* Co-Pt-Al compound Co3Pt2Al (space group P2/m): MACE-MPA-0 (machine-learned potential) polycrystalline shear modulus in the Voigt-Reuss-Hill approximation 90.89 GPa, isotropic Young's modulus in the Voigt–Reuss–Hill (VRH) scheme 237.8 GPa, νH 0.308
* Al5PAs3Sb (space group R3m): LDA polycrystalline shear modulus in the Voigt-Reuss-Hill approximation 38.78 GPa, isotropic Young's modulus in the Voigt–Reuss–Hill (VRH) scheme 98.72 GPa, elastic constant C11 131.1 GPa, elastic constant C12 45.83 GPa, elastic constant C13 38.81 GPa
* Zn4S3O (space group P-43m): PET-OMAD-S+D3(BJ) (machine-learned potential) polycrystalline shear modulus in the Voigt-Reuss-Hill approximation 33.39 GPa, isotropic Young's modulus in the Voigt–Reuss–Hill (VRH) scheme 89.60 GPa, mixing energy relative to ZnO and ZnS in the F-43m structure 60.81 meV atom⁻¹, νH 0.342, aggregate compressional wave velocity VP 5.466 km s⁻¹, S-wave velocity of the polycrystalline material 2.680 km s⁻¹
* cobalt nickel boride CoNiB2 (space group Amm2): PET-OMat-S (machine-learned potential) polycrystalline shear modulus in the Voigt-Reuss-Hill approximation 121.5 GPa, isotropic Young's modulus in the Voigt–Reuss–Hill (VRH) scheme 317.7 GPa
* Cu2In2SSe3 (space group C2): GGA-PBE (remark: doubtful) polycrystalline shear modulus in the Voigt-Reuss-Hill approximation 21.55 GPa, isotropic Young's modulus in the Voigt–Reuss–Hill (VRH) scheme 57.29 GPa, νH 0.329
* InGa2P2As (space group Imm2): PET-MAD-S 1.6 (machine-learned potential) polycrystalline shear modulus in the Voigt-Reuss-Hill approximation 40.22 GPa, isotropic Young's modulus in the Voigt–Reuss–Hill (VRH) scheme 100.8 GPa
* CuInSSe (space group Cc): PET-OMat-S (machine-learned potential) polycrystalline shear modulus in the Voigt-Reuss-Hill approximation 22.77 GPa, isotropic Young's modulus in the Voigt–Reuss–Hill (VRH) scheme 60.45 GPa
* aluminum gallium arsenide Al5GaAs6 (space group P31m): GGA-PBEsol polycrystalline shear modulus in the Voigt-Reuss-Hill approximation 38.30 GPa, isotropic Young's modulus in the Voigt–Reuss–Hill (VRH) scheme 97.63 GPa, mixing energy relative to GaAs and AlAs in the P63mc structure 1.585 meV atom⁻¹
* Ga4P2SbAs (space group I-4): GFN1-xTB (tight binding) polycrystalline shear modulus in the Voigt-Reuss-Hill approximation 31.48 GPa, isotropic Young's modulus in the Voigt–Reuss–Hill (VRH) scheme 80.95 GPa, highest zone-center phonon frequency of the computed cell 311.1 cm-1, νH 0.286, empirically estimated Vickers hardness 4.753 GPa, aggregate compressional wave velocity VP 4.777 km s⁻¹
* Cd2Mg5Hg3S8TeSe (space group Pm): MACE-MPA-0 (machine-learned potential) polycrystalline shear modulus in the Voigt-Reuss-Hill approximation 15.58 GPa, isotropic Young's modulus in the Voigt–Reuss–Hill (VRH) scheme 42.02 GPa, highest zone-center phonon frequency of the computed cell 344.6 cm-1, mixing energy relative to Cd2Hg8S8TeSe and Cd2Mg8S8TeSe in the Pm structure 8.691 meV atom⁻¹
* Al4As3P (space group Pm): GGA-PBE polycrystalline shear modulus in the Voigt-Reuss-Hill approximation 36.99 GPa, isotropic Young's modulus in the Voigt–Reuss–Hill (VRH) scheme 92.99 GPa, highest zone-center phonon frequency of the computed cell 400.4 cm-1, mixing energy relative to AlP and AlAs in the R-3m structure 10.03 meV atom⁻¹, νH 0.257, empirically estimated Vickers hardness 5.586 GPa
* PtPdCo2Si3Ge (space group Pm): MACE-MPA-0 (machine-learned potential) polycrystalline shear modulus in the Voigt-Reuss-Hill approximation 72.43 GPa, isotropic Young's modulus in the Voigt–Reuss–Hill (VRH) scheme 190.1 GPa, highest zone-center phonon frequency of the computed cell 344.7 cm-1, mixing energy relative to PtPdCo2Si4 and PtPdCo2Ge4 in the Pm structure 7.744 meV atom⁻¹
* titanium niobium silicide Ti7Nb3Si6 (space group P-62m): SevenNet-0 (machine-learned potential) polycrystalline shear modulus in the Voigt-Reuss-Hill approximation 53.41 GPa, isotropic Young's modulus in the Voigt–Reuss–Hill (VRH) scheme 142.9 GPa, elastic constant C11 257.7 GPa, elastic constant C12 126.9 GPa, elastic constant C13 95.74 GPa, elastic constant C33 190.9 GPa
* S (sulfur) (space group P3_221): r²SCAN+rVV10 polycrystalline shear modulus in the Voigt-Reuss-Hill approximation 8.55 GPa, isotropic Young's modulus in the Voigt–Reuss–Hill (VRH) scheme 21.99 GPa, νH 0.287 [expt.: S (Fddd): Young's modulus = 19.5 GPa; S (amorphous, glassy): Poisson's ratio = 0.379 (273 K); S (orthorhombic, Fddd): shear modulus = 5.3 GPa (single crystal, 298 K, isotropic average)]
* Ni-Pt-Ag-Cu compound NiPtAg6Cu8 (space group Pm): EAM (force field) polycrystalline shear modulus in the Voigt-Reuss-Hill approximation 33.78 GPa, isotropic Young's modulus in the Voigt–Reuss–Hill (VRH) scheme 92.36 GPa, highest zone-center phonon frequency of the computed cell 258.5 cm-1, mixing energy relative to PtAg3Cu4 and NiAg3Cu4 in the R3m structure 1.859 meV atom⁻¹
* Ca-Mg-Hf compound CaMg4Hf (space group P-6m2): MACE-MPA-0 (machine-learned potential) polycrystalline shear modulus in the Voigt-Reuss-Hill approximation 9.35 GPa, isotropic Young's modulus in the Voigt–Reuss–Hill (VRH) scheme 25.95 GPa, elastic constant C11 75.78 GPa, elastic constant C12 25.34 GPa, elastic constant C13 25.02 GPa, elastic constant C33 50.83 GPa